DFT results

compound & case & functional & remark & result \\
\hline
reaction Ni(tmeda)Cl2* → Ni(tmeda)Cl* + Cl* on Ni/Si-terminated NiSi(111) precovered with 5.2 Cl per nm² & 1.54 nm² cell, tmeda: tetramethylethylenediamine & harmonic transition-state theory on r2SCAN+rVV10//rev-vdW-DF2 & the same calculation in rev-vdW-DF2 missed its lab check on clean surfaces' barriers; the layer rearranges into a higher form than its reference, and a lower one may exist; the search may have missed a lower arrangement of the layer; may be too fast, as any rise to the separated fragments isn't counted; may be bound too weakly, as this method favours another spin & base-10 logarithm of the forward reaction rate constant in s⁻¹ at 200 °C 13.0; base-10 logarithm of the forward reaction rate constant in s⁻¹ at 300 °C 13.1; base-10 logarithm of the forward reaction rate constant in s⁻¹ at 400 °C 13.1 \\
surface decomposition of AlF$_2$* to AlF* + F* on the Al termination of NiAl(100) & - & harmonic transition-state theory on r2SCAN+rVV10//rev-vdW-DF2 & the same calculation in rev-vdW-DF2 missed its lab check on barriers & base-10 logarithm of the forward reaction rate constant in s⁻¹ at 200 °C 7.1; base-10 logarithm of the forward reaction rate constant in s⁻¹ at 300 °C 8.1; base-10 logarithm of the forward reaction rate constant in s⁻¹ at 400 °C 8.8; lg(k$_{rev}$/s⁻¹) at 300 °C, site-normalised, unit coverages 4.7 \\
elementary step Al(Me-amd)* → Al* + Me-amd* on the Cu(111) surface & Me-amd: N,N'-dimethylacetamidinate & harmonic transition-state theory on optB88-vdW//rev-vdW-DF2 & the same calculation in rev-vdW-DF2 missed its lab check on barriers; DFT didn't follow the whole path & base-10 logarithm of the forward reaction rate constant in s⁻¹ at 200 °C -4.7; base-10 logarithm of the forward reaction rate constant in s⁻¹ at 300 °C -1.9; base-10 logarithm of the forward reaction rate constant in s⁻¹ at 400 °C 0.0; lg(k$_{rev}$/s⁻¹) at 300 °C, site-normalised, unit coverages 11.8 \\
dissociation of adsorbed SiH$_2$Cl$_2$ into adsorbed SiHCl$_2$ and adsorbed H on the Si-terminated (111) surface of CoSi$_2$ precovered with 3.4 ethylcyclopentadienyl (EtCp) per nm² & A = 1.49 nm² & harmonic transition-state theory on r2SCAN+rVV10//rev-vdW-DF2 & the same calculation in rev-vdW-DF2 missed its lab check on clean surfaces' barriers; the layer has a lower arrangement that the search missed; the barrier may be too high, as the path starts above the reactants' lowest state; DFT didn't follow the whole path & base-10 logarithm of the forward reaction rate constant in s⁻¹ at 200 °C 0.1; base-10 logarithm of the forward reaction rate constant in s⁻¹ at 300 °C 2.1; base-10 logarithm of the forward reaction rate constant in s⁻¹ at 400 °C 3.4; common logarithm of the reaction probability per surface collision from the gas phase at 300 °C, layer blocking not included -10.6 \\
SiHCl$_3$* → SiCl$_3$* + H* over Ni-terminated δ-Ni$_2$Si(100) (axes b < a < c) in the presence of 13.4 Si per nm² & A = 1.05 nm² & harmonic transition-state theory on RPBE//rev-vdW-DF2 & the surface itself rearranges; the reactant is unbound in this method, so this means little & base-10 logarithm of the forward reaction rate constant in s⁻¹ at 200 °C 6.4; base-10 logarithm of the forward reaction rate constant in s⁻¹ at 300 °C 7.4; base-10 logarithm of the forward reaction rate constant in s⁻¹ at 400 °C 8.1 \\
reaction Ni(Me-amd)2* → Ni(Me-amd)* + Me-amd* on Al-terminated Ni2Al3(10-11) & Me-amd: N,N'-dimethylacetamidinate & harmonic transition-state theory on rev-vdW-DF2 & this method missed its lab check on barriers; no saddle, as the path falls straight to the products & base-10 logarithm of the forward reaction rate constant in s⁻¹ at 200 °C 11.2; base-10 logarithm of the forward reaction rate constant in s⁻¹ at 300 °C 11.5; base-10 logarithm of the forward reaction rate constant in s⁻¹ at 400 °C 11.7; lg(k$_{rev}$/s⁻¹) at 300 °C, site-normalised, unit coverages 1.2; log10 of the reaction probability per gas-surface collision at 300 °C 0.0 \\
reaction RhCl3* → RhCl2* + Cl* on Si-terminated MnP-type RhSi(011) (axes b < a < c) precovered with 7.6 Cl per nm² & A = 1.58 nm² & harmonic transition-state theory on RPBE//rev-vdW-DF2 & the layer rearranges into a higher form than its reference, and a lower one may exist; an adsorbed state may be short-lived; may be too fast, as any rise to the separated fragments isn't counted; the reactant is unbound in this method, so this means little & base-10 logarithm of the forward reaction rate constant in s⁻¹ at 200 °C 10.1; base-10 logarithm of the forward reaction rate constant in s⁻¹ at 300 °C 10.5; base-10 logarithm of the forward reaction rate constant in s⁻¹ at 400 °C 10.9 \\
the reaction CH3CH(CH3)OH* → CH3CH(CH2)OH* + H* on Ru(0001) precovered with 11.8 F per nm² & 1.02 nm² cell & harmonic transition-state theory on r2SCAN+rVV10//rev-vdW-DF2 & the same calculation in rev-vdW-DF2 missed its lab check on clean surfaces' barriers; the barrier may be too high, as the path starts above the reactants' lowest state; may be too fast, as any rise to the separated fragments isn't counted & base-10 logarithm of the forward reaction rate constant in s⁻¹ at 200 °C -1.1; base-10 logarithm of the forward reaction rate constant in s⁻¹ at 300 °C 1.2; base-10 logarithm of the forward reaction rate constant in s⁻¹ at 400 °C 2.8 \\
Ir(CH$_2$CHCH$_2$)$_2$* → Ir(CH$_2$CHCH$_2$)* + CH$_2$CHCH$_2$* on Ir(100) & - & harmonic transition-state theory on rev-vdW-DF2 & this method missed its lab check on barriers; close to its periodic image, so may depend on the cell's size; an earlier saddle may be higher & base-10 logarithm of the forward reaction rate constant in s⁻¹ at 200 °C 9.8; base-10 logarithm of the forward reaction rate constant in s⁻¹ at 300 °C 10.2; base-10 logarithm of the forward reaction rate constant in s⁻¹ at 400 °C 10.6; lg(k$_{rev}$/s⁻¹) at 300 °C, site-normalised, unit coverages 8.2 \\
reaction of adsorbed MoO$_2$I$_2$ with adsorbed BH$_2$ to form adsorbed MoO$_2$I and BH$_2$I on Mo(111) & - & harmonic transition-state theory on optB88-vdW//rev-vdW-DF2 & the same calculation in rev-vdW-DF2 missed its lab check on barriers; a bond is so stretched that an adsorbate may be little more than its pieces; the path's real top is probably higher; only an estimate, as no saddle converged & log10 of the forward rate constant in s⁻¹ at 200 °C, per site at unit coverages -22.9; log10 of the forward rate constant in s⁻¹ at 300 °C, per site at unit coverages -16.3; log10 of the forward rate constant in s⁻¹ at 400 °C, per site at unit coverages -11.6 \\
Al(CH$_3$)$_3$_ad → Al(CH$_3$)$_2$_ad + CH$_3$_ad on Br-precovered Al$_3$Ti(110) (Al-term., 8.6 Br_ad/nm²) & A = 1.4 nm² & harmonic transition-state theory on optB88-vdW//rev-vdW-DF2 & the same calculation in rev-vdW-DF2 missed its lab check on clean surfaces' barriers; the surface itself rearranges; the layer rearranges into a lower form than its reference; an adsorbed state may be short-lived; it may split as it lands; the layer has a lower arrangement that the search missed; counts from the reactant's rearranged layer; the top may be too high, as its layer is in a higher form than the reactant's; may include a further rebuilding of the surface & base-10 logarithm of the forward reaction rate constant in s⁻¹ at 200 °C 1.8; base-10 logarithm of the forward reaction rate constant in s⁻¹ at 300 °C 3.2; base-10 logarithm of the forward reaction rate constant in s⁻¹ at 400 °C 4.3 \\
CH$_3$OH* → CH$_3$* + OH* on Rh(100) & - & harmonic transition-state theory on r2SCAN+rVV10//rev-vdW-DF2 & the same calculation in rev-vdW-DF2 missed its lab check on barriers & base-10 logarithm of the forward reaction rate constant in s⁻¹ at 200 °C -1.6; base-10 logarithm of the forward reaction rate constant in s⁻¹ at 300 °C 0.8; base-10 logarithm of the forward reaction rate constant in s⁻¹ at 400 °C 2.6; lg(k$_{rev}$/s⁻¹) at 300 °C, site-normalised, unit coverages -6.0; log10 of the reaction probability per gas-surface collision at 300 °C -8.1 \\
dissociation of Al(C$_2$H$_5$)$_3$* into Al(C$_2$H$_5$)$_2$* and C$_2$H$_5$* on the Al-terminated Al$_3$Ta(110) slab precovered by CH$_3$ at 7.2 per nm² & A = 1.4 nm² & harmonic transition-state theory on RPBE//rev-vdW-DF2 & it may split as it lands; the layer has a lower arrangement that the search missed; only an estimate, as no saddle converged; may be too fast, as any rise to the separated fragments isn't counted; the reactant is unbound in this method, so this means little & base-10 logarithm of the forward reaction rate constant in s⁻¹ at 200 °C -21.9; base-10 logarithm of the forward reaction rate constant in s⁻¹ at 300 °C -16.3; base-10 logarithm of the forward reaction rate constant in s⁻¹ at 400 °C -12.3 \\
Cl loss from adsorbed AlCl3 to give AlCl2* and Cl* on the Al/Rh termination of RhAl(110) in the presence of preadsorbed Rh (15.8 atoms nm⁻²) & surface cell area 1.01 nm² & harmonic transition-state theory on r2SCAN+rVV10//rev-vdW-DF2 & the same calculation in rev-vdW-DF2 missed its lab check on clean surfaces' barriers; an adsorbed state may be short-lived; may be too fast, as any rise to the separated fragments isn't counted & base-10 logarithm of the forward reaction rate constant in s⁻¹ at 200 °C 11.3; base-10 logarithm of the forward reaction rate constant in s⁻¹ at 300 °C 11.6; base-10 logarithm of the forward reaction rate constant in s⁻¹ at 400 °C 11.7 \\
elementary step CHCHC* → CHC* + CH* over Al/Cu-terminated CuAl$_2$(101) (θ phase) & - & harmonic transition-state theory on optB88-vdW//rev-vdW-DF2 & the same calculation in rev-vdW-DF2 missed its lab check on barriers & base-10 logarithm of the forward reaction rate constant in s⁻¹ at 200 °C -2.4; base-10 logarithm of the forward reaction rate constant in s⁻¹ at 300 °C 0.3; base-10 logarithm of the forward reaction rate constant in s⁻¹ at 400 °C 2.2; lg(k$_{rev}$/s⁻¹) at 300 °C, site-normalised, unit coverages 7.8 \\
reaction Mo((CH3)3CNH)((CH3)3CN)N* + H* → Mo((CH3)3CN)N* + (CH3)3CNH2* on Mo/N-terminated β-Mo2N(001) & - & harmonic transition-state theory on optB88-vdW//rev-vdW-DF2 & the same calculation in rev-vdW-DF2 missed its lab check on barriers; the barrier may be far too high, as the path may not begin at the reactant's lowest pose; only an estimate, as no saddle converged & log10 of the forward rate constant in s⁻¹ at 200 °C, per site at unit coverages -5.6; log10 of the forward rate constant in s⁻¹ at 300 °C, per site at unit coverages -2.1; log10 of the forward rate constant in s⁻¹ at 400 °C, per site at unit coverages 0.4 \\
Si$_3$H$_8$* → SiH$_3$SiH$_2$* + SiH$_3$* step on Si-terminated tetragonal-phase WSi$_2$(112) at an F pre-coverage of 14.5 nm⁻² & A = 1.24 nm² & harmonic transition-state theory on r2SCAN+rVV10//rev-vdW-DF2 & the same calculation in rev-vdW-DF2 missed its lab check on clean surfaces' barriers; the surface itself rearranges; the layer rearranges into a lower form than its reference; the layer has a lower arrangement that the search missed; counts from the reactant's rearranged layer; may include a further rebuilding of the surface; a lower path may have been missed; only an estimate, as no saddle converged & base-10 logarithm of the forward reaction rate constant in s⁻¹ at 200 °C -16.8; base-10 logarithm of the forward reaction rate constant in s⁻¹ at 300 °C -12.0; base-10 logarithm of the forward reaction rate constant in s⁻¹ at 400 °C -8.7 \\
reaction Hf(MeCp)N* → Hf(MeCp)* + N* on Hf/N-terminated HfN(100) & - & harmonic transition-state theory on r2SCAN+rVV10//rev-vdW-DF2 & the same calculation in rev-vdW-DF2 missed its lab check on barriers; the saddle has no imaginary mode on a rigid slab & base-10 logarithm of the forward reaction rate constant in s⁻¹ at 200 °C -17.2; base-10 logarithm of the forward reaction rate constant in s⁻¹ at 300 °C -12.0; base-10 logarithm of the forward reaction rate constant in s⁻¹ at 400 °C -8.3; lg(k$_{rev}$/s⁻¹) at 300 °C, site-normalised, unit coverages 9.0 \\
surface decomposition of MoOI$_2$* to MoI$_2$* + O* on the Si termination of Mo$_5$Si$_3$(110) & - & harmonic transition-state theory on RPBE//rev-vdW-DF2 & the saddle has no imaginary mode on a rigid slab & base-10 logarithm of the forward reaction rate constant in s⁻¹ at 200 °C 12.3; base-10 logarithm of the forward reaction rate constant in s⁻¹ at 300 °C 12.4; base-10 logarithm of the forward reaction rate constant in s⁻¹ at 400 °C 12.5; lg(k$_{rev}$/s⁻¹) at 300 °C, site-normalised, unit coverages 5.9 \\
reaction Sc(N(CH3)2)3* → Sc(N(CH3)2)2* + N(CH3)2* on Al/Sc-terminated Al3Sc(111) precovered with 3.4 CH3CH(CH2)CH3 per nm² & A = 2.03 nm² & harmonic transition-state theory on rev-vdW-DF2 & this method missed its lab check on clean surfaces' barriers; the saddle has no imaginary mode on a rigid slab; may be too fast, as any rise to the separated fragments isn't counted & base-10 logarithm of the forward reaction rate constant in s⁻¹ at 200 °C -6.5; base-10 logarithm of the forward reaction rate constant in s⁻¹ at 300 °C -3.9; base-10 logarithm of the forward reaction rate constant in s⁻¹ at 400 °C -2.0; common logarithm of the reaction probability per surface collision from the gas phase at 300 °C, layer blocking not included -14.8 \\
reaction Ru(CH3NC(CH3)NCH2)(Me-amd)* → Ru(Me-amd)* + CH3NC(CH3)NCH2* on Al/Ru-terminated RuAl(110) & Me-amd: N,N'-dimethylacetamidinate & harmonic transition-state theory on rev-vdW-DF2 & this method missed its lab check on barriers; the barrier may be too low, as DFT didn't follow the whole path; the barrier may be far too high, as the path may not begin at the reactant's lowest pose & base-10 logarithm of the forward reaction rate constant in s⁻¹ at 200 °C -4.3; base-10 logarithm of the forward reaction rate constant in s⁻¹ at 300 °C -1.1; base-10 logarithm of the forward reaction rate constant in s⁻¹ at 400 °C 1.2; lg(k$_{rev}$/s⁻¹) at 300 °C, site-normalised, unit coverages -1.7 \\
reaction H2* + I* → HI* + H* on Al-terminated D023-ZrAl3(110) & - & harmonic transition-state theory on rev-vdW-DF2 & this method missed its lab check on barriers & log10 of the forward rate constant in s⁻¹ at 200 °C, per site at unit coverages -5.3; log10 of the forward rate constant in s⁻¹ at 300 °C, per site at unit coverages -2.7; log10 of the forward rate constant in s⁻¹ at 400 °C, per site at unit coverages -0.8; lg(k$_{rev}$/s⁻¹) at 300 °C, site-normalised, unit coverages 11.5 \\
adsorbed HfF reacting with adsorbed H to give adsorbed Hf and adsorbed HF on Si-terminated HfSi(210) (axes b < c < a) & - & harmonic transition-state theory on rev-vdW-DF2 & this method missed its lab check on barriers; a lower minimum lies just before the saddle & log10 of the forward rate constant in s⁻¹ at 200 °C, per site at unit coverages -15.3; log10 of the forward rate constant in s⁻¹ at 300 °C, per site at unit coverages -10.4; log10 of the forward rate constant in s⁻¹ at 400 °C, per site at unit coverages -6.9 \\
the reaction NHN* → NH* + N* on Pt(111) & - & harmonic transition-state theory on r2SCAN+rVV10//rev-vdW-DF2 & the same calculation in rev-vdW-DF2 missed its lab check on barriers & base-10 logarithm of the forward reaction rate constant in s⁻¹ at 200 °C -5.6; base-10 logarithm of the forward reaction rate constant in s⁻¹ at 300 °C -2.4; base-10 logarithm of the forward reaction rate constant in s⁻¹ at 400 °C -0.1; lg(k$_{rev}$/s⁻¹) at 300 °C, site-normalised, unit coverages -10.5 \\